DFT results

| compound | space group | functional | computed band gap [eV] | measured |
|---|---|---|---|---|
| theta-Al2O3 | - | GW (G0W0@r²SCAN) | 8.07 | band gap = 7.4 eV (θ) |
| Co2V2O7 | C2/m | HSE | 2.63 | - |
| La2Rh4Ge3P | P-4m2 | r²SCAN | 0.00 | - |
| CuScSnSe3 | Cmcm | HSE | 1.33 | - |